Simulation summary

When CsNbWO6 in Imma, #74 is calculated with GGA-PBEsol, the volume is 15.6 Å³/atom.